First-principles data

r²SCAN molecular dynamics predicts that one impact of a neutral 35 eV Ar atom on Si(100)-(2×1) with Cl-saturated dimers (1 Cl on each dimer Si) (incident along the normal, on a line that passes 1.91 Å from Si 1.2 Å below the top and 0.14 Å from Si 2.5 Å below the top, slab at 0 K, at the moment of the greatest force on the projectile) (remark: the slab is thin for this impact; one trajectory, not a mean) has a vertical distance of the projectile below the host's top atom (negative above it) of 1.24 Å.

r²SCAN molecular dynamics gives one impact of a neutral 6.8 eV Xe atom on bare (111) face of Pt (incidence angle 30° from the surface normal, impact parameters 2.00 and 1.15 Å to two top-layer Pt atoms, slab at 0 K, depth measured from the topmost host atom, positive inward) (remark: one trajectory, not a mean) a depth of the impinging particle after 1.3 fs of simulation time of -4.41 Å, a depth of the impinging particle after 24 fs of simulation time of -3.78 Å, a depth of the impinging particle after 44.4 fs of simulation time of -3.21 Å, a depth of the impinging particle after 64.9 fs of simulation time of -2.65 Å, a depth of the impinging particle after 86.4 fs of simulation time of -2.10 Å and a depth of the impinging particle after 118.7 fs of simulation time of -1.63 Å.

r²SCAN molecular dynamics predicts that one impact of a neutral 5 eV F atom on fluorinated monoclinic HfO2(-111), with 18.3 F per nm² (incident along the normal, on a line that passes 1.14 Å from F 1.0 Å above the top and 1.30 Å from Hf 0.5 Å below the top, slab at 0 K, depths below the host's highest atom, negative above it) (remark: one trajectory, not a mean) has a depth of the impinging particle after 1.3 fs of simulation time of -3.54 Å, a depth of the impinging particle after 10.1 fs of simulation time of -2.91 Å, a depth of the impinging particle after 18.9 fs of simulation time of -2.28 Å, a depth of the impinging particle after 25.9 fs of simulation time of -1.84 Å, a depth of the impinging particle after 29.1 fs of simulation time of -1.68 Å and a depth of the impinging particle after 40.8 fs of simulation time of -1.15 Å.

r²SCAN molecular dynamics gives one impact of a neutral 15 eV Ar atom on amorphous SiO2 with 1.4 free OH groups per nm² (incident along the normal, aimed at a point 0.1 Å from the middle of the widest gap between the top atoms, on a line that passes 0.78 Å from O 3.4 Å below the top and 1.48 Å from Si 3.7 Å below the top, slab at 0 K, depths below the host's highest atom, negative above it) (remark: one trajectory, not a mean; a learned potential made the glass) a depth of the impinging particle after 1.3 fs of simulation time of -0.59 Å, a depth of the impinging particle after 8.8 fs of simulation time of 0.04 Å, a depth of the impinging particle after 16.3 fs of simulation time of 0.68 Å, a depth of the impinging particle after 23.8 fs of simulation time of 1.30 Å, a depth of the impinging particle after 32.8 fs of simulation time of 1.94 Å and a depth of the impinging particle after 46.3 fs of simulation time of 2.50 Å.

r²SCAN molecular dynamics gives one impact of a neutral 50 eV Ar atom on bare Cu(111) (incident along the normal, aimed at a point 0.1 Å from the middle of the widest gap between the top atoms, on a line that passes 1.36 Å from Cu at the top and 1.47 Å from Cu at the top, slab at 0 K, depths below the host's highest atom, negative above it) (remark: one trajectory, not a mean) a depth of the impinging particle after 22.7 fs of simulation time of -0.49 Å, a depth of the impinging particle after 29.2 fs of simulation time of 0.14 Å, a depth of the impinging particle after 90.4 fs of simulation time of 1.72 Å, a depth of the impinging particle after 213.7 fs of simulation time of 0.06 Å, a depth of the impinging particle after 301.7 fs of simulation time of -2.52 Å and a depth of the impinging particle after 353 fs of simulation time of -4.46 Å.

r²SCAN molecular dynamics predicts that one impact of a neutral 50 eV Ar atom on dimerized Si0.5Ge0.5(100) (2×1) with one Cl adsorbed on every dimer atom (incident along the normal, aimed at a point 0.1 Å from the middle of the widest gap between the top atoms, on a line that passes 1.85 Å from Ge 1.2 Å below the top and 0.23 Å from Ge 2.5 Å below the top, slab at 0 K, at the moment of the greatest force on the projectile) (remark: the slab is thin for this impact; one trajectory, not a mean) has a vertical distance of the projectile below the host's top atom (negative above it) of 1.34 Å.

r²SCAN molecular dynamics gives one impact of a neutral 25 eV Ar atom on reorganized amorphous Si3N4 network with fluorine and NH present (incident along the normal, aimed at a point 0.1 Å from the middle of the widest gap between the top atoms, on a line that passes 0.24 Å from H 1.7 Å below the top and 0.37 Å from N 2.5 Å below the top, slab at 0 K, depths below the host's highest atom, negative above it) (remark: one trajectory, not a mean; a learned potential made the glass) a depth of the impinging particle after 1.2 fs of simulation time of -1.22 Å, a depth of the impinging particle after 7.1 fs of simulation time of -0.57 Å, a depth of the impinging particle after 13 fs of simulation time of 0.08 Å, a depth of the impinging particle after 19.7 fs of simulation time of 0.75 Å, a depth of the impinging particle after 24.3 fs of simulation time of 1.13 Å and a depth of the impinging particle after 27.8 fs of simulation time of 1.36 Å.

r²SCAN molecular dynamics predicts that one impact of a neutral 8 eV He atom on bare (100) face of W (θ = 0° from the surface normal, impact parameters b1 = 1.45 Å and b2 = 1.70 Å (both top-layer W), T_slab = 0 K, depth = 0 at the topmost host atom, negative above) (remark: one trajectory, not a mean) has a depth of the impinging particle after 24.2 fs of simulation time of 0.10 Å, a depth of the impinging particle after 27.6 fs of simulation time of -0.04 Å, a depth of the impinging particle after 36.5 fs of simulation time of -0.97 Å, a depth of the impinging particle after 43.8 fs of simulation time of -2.12 Å, a depth of the impinging particle after 47.3 fs of simulation time of -2.70 Å and a depth of the impinging particle after 54.3 fs of simulation time of -3.87 Å.

r²SCAN molecular dynamics predicts that one impact of a neutral 14 eV Ar atom on (0001) face of graphite (incidence angle 45° from the surface normal, impact parameters 1.90 and 0.92 Å to two top-layer C atoms, slab at 0 K, depth measured from the topmost host atom, positive inward) (remark: one trajectory, not a mean) has a depth of the impinging particle after 1.3 fs of simulation time of -3.38 Å, a depth of the impinging particle after 9.2 fs of simulation time of -2.92 Å, a depth of the impinging particle after 17.2 fs of simulation time of -2.47 Å, a depth of the impinging particle after 25.5 fs of simulation time of -2.04 Å, a depth of the impinging particle after 35 fs of simulation time of -1.72 Å and a depth of the impinging particle after 46.4 fs of simulation time of -1.64 Å.

r²SCAN molecular dynamics gives one impact of a neutral 5 eV H atom on monolayer of MoS2 (incident along the normal, aimed at a point 0.1 Å from the highest Mo atom, on a line that passes 1.77 Å from S at the top and 1.80 Å from S at the top, slab at 0 K, depths below the host's highest atom, negative above it) (remark: one trajectory, not a mean) a depth of the impinging particle after 0.3 fs of simulation time of -2.41 Å, a depth of the impinging particle after 2.3 fs of simulation time of -1.78 Å, a depth of the impinging particle after 4.4 fs of simulation time of -1.15 Å, a depth of the impinging particle after 6.4 fs of simulation time of -0.52 Å, a depth of the impinging particle after 8.6 fs of simulation time of 0.11 Å and a depth of the impinging particle after 10.4 fs of simulation time of 0.45 Å.

r²SCAN molecular dynamics gives one impact of a neutral 15 eV Ar atom on bare (0001) face of Ru (at normal incidence, aiming point 0.1 Å from the center of the largest gap between surface atoms, line of incidence 1.46 and 1.58 Å from two surface Ru atoms, substrate at 0 K, depths relative to the highest substrate atom, positive into the substrate) (remark: one trajectory, not a mean) a depth of the impinging particle after 1.3 fs of simulation time of -3.89 Å, a depth of the impinging particle after 8.9 fs of simulation time of -3.24 Å, a depth of the impinging particle after 16.6 fs of simulation time of -2.59 Å, a depth of the impinging particle after 24.4 fs of simulation time of -1.94 Å, a depth of the impinging particle after 33.1 fs of simulation time of -1.30 Å and a depth of the impinging particle after 39.9 fs of simulation time of -0.94 Å.

r²SCAN molecular dynamics predicts that one impact of a neutral 25 eV Ne atom on GaN(0001), with three Cl for every four top Ga atoms (incidence ⊥ surface, Cl 1.42 Å off the incident axis at height 1.8 Å, Ga 0.16 Å off it at depth 0.1 Å, slab T = 0 K, depth from the top host atom (+ below, − above)) (remark: one trajectory, not a mean) has a depth of the impinging particle after 28.7 fs of simulation time of -1.03 Å, a depth of the impinging particle after 33.6 fs of simulation time of -0.72 Å, a depth of the impinging particle after 44.5 fs of simulation time of -0.73 Å, a depth of the impinging particle after 68.6 fs of simulation time of -1.93 Å, a depth of the impinging particle after 91.6 fs of simulation time of -3.67 Å and a depth of the impinging particle after 105.5 fs of simulation time of -4.93 Å.

r²SCAN molecular dynamics predicts that one impact of a neutral 25 eV Ar atom on bare (110) face of Mo (normal incidence, impact parameters 0.87 Å to top-layer Mo and 0.84 Å to Mo at depth 2.1 Å, slab at 0 K, depth measured from the topmost host atom, positive inward) (remark: one trajectory, not a mean) has a depth of the impinging particle after 35.2 fs of simulation time of -1.03 Å, a depth of the impinging particle after 46.3 fs of simulation time of -1.05 Å, a depth of the impinging particle after 68.4 fs of simulation time of -2.02 Å, a depth of the impinging particle after 78.3 fs of simulation time of -2.59 Å, a depth of the impinging particle after 88 fs of simulation time of -3.16 Å and a depth of the impinging particle after 107.4 fs of simulation time of -4.30 Å.